r2SCAN meta-GGA predicts that Ba2CaCrO6 (Fm-3m, #225) has a maximum phonon wavenumber of 761 cm⁻¹, an average phonon frequency ⟨ω⟩ of 290 cm⁻¹, a Debye characteristic temperature from the first moment of the phonon spectrum of 556 K, a width of the widest forbidden frequency range between phonon bands of 64 cm⁻¹, a vibrational zero-point energy of 53.9 meV/atom and a cV(298 K) of 0.444 J/g·K.

r2SCAN meta-GGA gives CaVOSe2 (C2/m, #12) a maximum phonon wavenumber of 689 cm⁻¹, an average phonon frequency ⟨ω⟩ of 211 cm⁻¹, a Debye characteristic temperature from the first moment of the phonon spectrum of 404 K, a width of the widest forbidden frequency range between phonon bands of 171 cm⁻¹, a vibrational zero-point energy of 39.2 meV/atom and a cV(298 K) of 0.424 J/g·K.

r2SCAN+rVV10 predicts that C7H2NBr2Cl (P21/m) has a maximum phonon wavenumber of 3210 cm⁻¹, an average phonon frequency ⟨ω⟩ of 782 cm⁻¹, a Debye characteristic temperature from the first moment of the phonon spectrum of 1499 K, a width of the widest forbidden frequency range between phonon bands of 917 cm⁻¹, a vibrational zero-point energy of 145.4 meV/atom and a cV(298 K) of 0.585 J/g·K.

r2SCAN meta-GGA gives TaON (tantalum oxynitride) (I4_1md, #109) a maximum phonon wavenumber of 927 cm⁻¹, a highest LO phonon frequency at Γ of 848 cm⁻¹, an average phonon frequency ⟨ω⟩ of 389 cm⁻¹, a Debye characteristic temperature from the first moment of the phonon spectrum of 746 K, a width of the widest forbidden frequency range between phonon bands of 81 cm⁻¹ and a vibrational zero-point energy of 72.4 meV/atom.

r2SCAN meta-GGA predicts that hexagonal manganese antimonide has a maximum phonon wavenumber of 236 cm⁻¹, an average phonon frequency ⟨ω⟩ of 136 cm⁻¹, a Debye characteristic temperature from the first moment of the phonon spectrum of 261 K, a width of the widest forbidden frequency range between phonon bands of 19 cm⁻¹, a vibrational zero-point energy of 25.3 meV/atom and a cV(298 K) of 0.271 J/g·K.

r2SCAN+rVV10 predicts that InSbS3 (Pnma, #62) has a maximum phonon wavenumber of 324 cm⁻¹, a highest LO phonon frequency at Γ of 324 cm⁻¹, an average phonon frequency ⟨ω⟩ of 183 cm⁻¹, a Debye characteristic temperature from the first moment of the phonon spectrum of 352 K, a width of the widest forbidden frequency range between phonon bands of 0 cm⁻¹ and a vibrational zero-point energy of 34.1 meV/atom.

r2SCAN meta-GGA predicts that SrCu2S2 (Pnma, #62) has a maximum phonon wavenumber of 323 cm⁻¹, an average phonon frequency ⟨ω⟩ of 161 cm⁻¹, a Debye characteristic temperature from the first moment of the phonon spectrum of 310 K, a width of the widest forbidden frequency range between phonon bands of 0 cm⁻¹, a vibrational zero-point energy of 30.0 meV/atom and a cV(298 K) of 0.421 J/g·K.

r2SCAN+rVV10 predicts that BaGeS2 (P2_1/c, #14) has a maximum phonon wavenumber of 351 cm⁻¹ and a highest LO phonon frequency at Γ of 351 cm⁻¹.

r2SCAN+U gives NiCr2GeO6 (R3) a maximum phonon wavenumber of 715 cm⁻¹, a highest LO phonon frequency at Γ of 699 cm⁻¹, an average phonon frequency ⟨ω⟩ of 416 cm⁻¹, a Debye characteristic temperature from the first moment of the phonon spectrum of 798 K, a width of the widest forbidden frequency range between phonon bands of 19 cm⁻¹ and a vibrational zero-point energy of 77.3 meV/atom.

r2SCAN meta-GGA predicts that HP-bismuth(III) oxide (P31c, #159) has a maximum phonon wavenumber of 612 cm⁻¹, a highest LO phonon frequency at Γ of 612 cm⁻¹, an average phonon frequency ⟨ω⟩ of 247 cm⁻¹, a Debye characteristic temperature from the first moment of the phonon spectrum of 474 K, a width of the widest forbidden frequency range between phonon bands of 0 cm⁻¹ and a vibrational zero-point energy of 45.9 meV/atom. In the lab, Bi2O3 (α, P21/c) shows a Debye temperature of 316 K.

r2SCAN meta-GGA gives YAlO2S (P4mm, #99) a maximum phonon wavenumber of 722 cm⁻¹, a highest LO phonon frequency at Γ of 669 cm⁻¹, an average phonon frequency ⟨ω⟩ of 355 cm⁻¹, a Debye characteristic temperature from the first moment of the phonon spectrum of 682 K, a width of the widest forbidden frequency range between phonon bands of 0 cm⁻¹ and a vibrational zero-point energy of 66.1 meV/atom.

r2SCAN meta-GGA predicts that CdZnSeS (P3m1, #156) has a maximum phonon wavenumber of 305 cm⁻¹, a highest LO phonon frequency at Γ of 305 cm⁻¹, an average phonon frequency ⟨ω⟩ of 159 cm⁻¹, a Debye characteristic temperature from the first moment of the phonon spectrum of 304 K, a width of the widest forbidden frequency range between phonon bands of 19 cm⁻¹ and a vibrational zero-point energy of 29.5 meV/atom.

r2SCAN meta-GGA predicts that ScInO3 (P6_3/mmc, #194) has a maximum phonon wavenumber of 734 cm⁻¹, a highest LO phonon frequency at Γ of 734 cm⁻¹, an average phonon frequency ⟨ω⟩ of 344 cm⁻¹, a Debye characteristic temperature from the first moment of the phonon spectrum of 660 K, a width of the widest forbidden frequency range between phonon bands of 0 cm⁻¹ and a vibrational zero-point energy of 64.0 meV/atom.

r2SCAN meta-GGA predicts that Zn2SnGeN4 (Pmn2_1, #31) has a maximum phonon wavenumber of 756 cm⁻¹, a highest LO phonon frequency at Γ of 756 cm⁻¹, an average phonon frequency ⟨ω⟩ of 386 cm⁻¹, a Debye characteristic temperature from the first moment of the phonon spectrum of 740 K, a width of the widest forbidden frequency range between phonon bands of 115 cm⁻¹ and a vibrational zero-point energy of 71.8 meV/atom.

r2SCAN meta-GGA predicts that Y2Mo4O15 (P2_1/c, #14) has a maximum phonon wavenumber of 999 cm⁻¹, a highest LO phonon frequency at Γ of 999 cm⁻¹, an average phonon frequency ⟨ω⟩ of 383 cm⁻¹, a Debye characteristic temperature from the first moment of the phonon spectrum of 735 K, a width of the widest forbidden frequency range between phonon bands of 329 cm⁻¹ and a vibrational zero-point energy of 71.3 meV/atom.

r2SCAN meta-GGA gives ordered ZnSe0.5S0.5 (P3m1, #156) a maximum phonon wavenumber of 334 cm⁻¹, a highest LO phonon frequency at Γ of 334 cm⁻¹, an average phonon frequency ⟨ω⟩ of 182 cm⁻¹, a Debye characteristic temperature from the first moment of the phonon spectrum of 349 K, a width of the widest forbidden frequency range between phonon bands of 15 cm⁻¹ and a vibrational zero-point energy of 33.8 meV/atom.

r2SCAN meta-GGA predicts that Ag2AlBO4 (I-4, #82) has a maximum phonon wavenumber of 997 cm⁻¹, a highest LO phonon frequency at Γ of 997 cm⁻¹, an average phonon frequency ⟨ω⟩ of 425 cm⁻¹, a Debye characteristic temperature from the first moment of the phonon spectrum of 815 K, a width of the widest forbidden frequency range between phonon bands of 124 cm⁻¹ and a vibrational zero-point energy of 79.0 meV/atom.

r2SCAN+rVV10 gives In2SiTe (I-42d, #122) a maximum phonon wavenumber of 367 cm⁻¹, a highest LO phonon frequency at Γ of 367 cm⁻¹, an average phonon frequency ⟨ω⟩ of 154 cm⁻¹, a Debye characteristic temperature from the first moment of the phonon spectrum of 295 K, a width of the widest forbidden frequency range between phonon bands of 132 cm⁻¹ and a vibrational zero-point energy of 28.6 meV/atom.

r2SCAN+rVV10 predicts that CuVO(SeO3)2 (P2_1/c, #14) has a maximum phonon wavenumber of 998 cm⁻¹, a highest LO phonon frequency at Γ of 998 cm⁻¹, an average phonon frequency ⟨ω⟩ of 377 cm⁻¹, a Debye characteristic temperature from the first moment of the phonon spectrum of 722 K, a width of the widest forbidden frequency range between phonon bands of 121 cm⁻¹ and a vibrational zero-point energy of 70.0 meV/atom.

r2SCAN meta-GGA gives ZrNb(PO4)3 (R3c) a maximum phonon wavenumber of 1287 cm⁻¹, an average phonon frequency ⟨ω⟩ of 500 cm⁻¹, a Debye characteristic temperature from the first moment of the phonon spectrum of 960 K, a width of the widest forbidden frequency range between phonon bands of 251 cm⁻¹, a vibrational zero-point energy of 93.1 meV/atom and a cV(298 K) of 0.583 J/g·K.

r2SCAN meta-GGA gives BaAgAuS2 (Cmme, #67) a maximum phonon wavenumber of 350 cm⁻¹, a highest LO phonon frequency at Γ of 346 cm⁻¹, an average phonon frequency ⟨ω⟩ of 124 cm⁻¹, a Debye characteristic temperature from the first moment of the phonon spectrum of 238 K, a width of the widest forbidden frequency range between phonon bands of 84 cm⁻¹ and a vibrational zero-point energy of 23.1 meV/atom.

r2SCAN meta-GGA predicts that Ni8Ir (I4/mmm, #139) has a maximum phonon wavenumber of 290 cm⁻¹, an average phonon frequency ⟨ω⟩ of 199 cm⁻¹, a Debye characteristic temperature from the first moment of the phonon spectrum of 382 K, a width of the widest forbidden frequency range between phonon bands of 0 cm⁻¹, a vibrational zero-point energy of 37.1 meV/atom and a cV(298 K) of 0.313 J/g·K.

r2SCAN+rVV10 gives Tm2MgSe4 spinel a maximum phonon wavenumber of 293 cm⁻¹, a highest LO phonon frequency at Γ of 293 cm⁻¹, an average phonon frequency ⟨ω⟩ of 144 cm⁻¹, a Debye characteristic temperature from the first moment of the phonon spectrum of 277 K, a width of the widest forbidden frequency range between phonon bands of 34 cm⁻¹ and a vibrational zero-point energy of 26.8 meV/atom.

r2SCAN meta-GGA gives Cs2LuF5 (C2/m, #12) a maximum phonon wavenumber of 514 cm⁻¹, an average phonon frequency ⟨ω⟩ of 177 cm⁻¹, a Debye characteristic temperature from the first moment of the phonon spectrum of 339 K, a width of the widest forbidden frequency range between phonon bands of 139 cm⁻¹, a vibrational zero-point energy of 32.9 meV/atom and a cV(298 K) of 0.342 J/g·K.

r2SCAN+rVV10 gives Rb2AgBr3 (Pnma, #62) a maximum phonon wavenumber of 150 cm⁻¹, a highest LO phonon frequency at Γ of 150 cm⁻¹, an average phonon frequency ⟨ω⟩ of 80 cm⁻¹, a Debye characteristic temperature from the first moment of the phonon spectrum of 154 K, a width of the widest forbidden frequency range between phonon bands of 0 cm⁻¹ and a vibrational zero-point energy of 14.9 meV/atom.

r2SCAN meta-GGA predicts that La3In5O12 (Ia-3d) has a maximum phonon wavenumber of 654 cm⁻¹, an average phonon frequency ⟨ω⟩ of 297 cm⁻¹, a Debye characteristic temperature from the first moment of the phonon spectrum of 570 K, a width of the widest forbidden frequency range between phonon bands of 30 cm⁻¹, a vibrational zero-point energy of 55.3 meV/atom and a cV(298 K) of 0.346 J/g·K.

r2SCAN meta-GGA gives Ba2Gd(BO3)2Cl (P2_1/m, #11) a maximum phonon wavenumber of 1420 cm⁻¹, a highest LO phonon frequency at Γ of 1394 cm⁻¹, an average phonon frequency ⟨ω⟩ of 414 cm⁻¹, a Debye characteristic temperature from the first moment of the phonon spectrum of 794 K, a width of the widest forbidden frequency range between phonon bands of 215 cm⁻¹ and a vibrational zero-point energy of 77.0 meV/atom.

r2SCAN+rVV10 predicts that Ba(O2)F3 (P-1, #2) has a maximum phonon wavenumber of 1671 cm⁻¹, a highest LO phonon frequency at Γ of 1671 cm⁻¹, an average phonon frequency ⟨ω⟩ of 268 cm⁻¹, a Debye characteristic temperature from the first moment of the phonon spectrum of 513 K, a width of the widest forbidden frequency range between phonon bands of 1123 cm⁻¹ and a vibrational zero-point energy of 49.8 meV/atom.

r2SCAN meta-GGA predicts that Ba2MgIrO6 (Fm-3m, #225) has a maximum phonon wavenumber of 745 cm⁻¹, an average phonon frequency ⟨ω⟩ of 316 cm⁻¹, a Debye characteristic temperature from the first moment of the phonon spectrum of 606 K, a width of the widest forbidden frequency range between phonon bands of 94 cm⁻¹, a vibrational zero-point energy of 58.8 meV/atom and a cV(298 K) of 0.341 J/g·K.

r2SCAN+rVV10 predicts that K2HgSnSe4 (I-42m) has a maximum phonon wavenumber of 253 cm⁻¹, a highest LO phonon frequency at Γ of 253 cm⁻¹, an average phonon frequency ⟨ω⟩ of 116 cm⁻¹, a Debye characteristic temperature from the first moment of the phonon spectrum of 222 K, a width of the widest forbidden frequency range between phonon bands of 31 cm⁻¹ and a vibrational zero-point energy of 21.6 meV/atom.

r2SCAN meta-GGA predicts that Sc2(SeO3)(SeO4)(TeO3) (P2_1/c, #14) has a maximum phonon wavenumber of 938 cm⁻¹, a highest LO phonon frequency at Γ of 938 cm⁻¹, an average phonon frequency ⟨ω⟩ of 379 cm⁻¹, a Debye characteristic temperature from the first moment of the phonon spectrum of 727 K, a width of the widest forbidden frequency range between phonon bands of 105 cm⁻¹ and a vibrational zero-point energy of 70.5 meV/atom.

r2SCAN meta-GGA gives pyrochlore praseodymium zirconate a maximum phonon wavenumber of 755 cm⁻¹, an average phonon frequency ⟨ω⟩ of 317 cm⁻¹, a Debye characteristic temperature from the first moment of the phonon spectrum of 609 K, a width of the widest forbidden frequency range between phonon bands of 93 cm⁻¹, a vibrational zero-point energy of 59.0 meV/atom and a cV(298 K) of 0.382 J/g·K.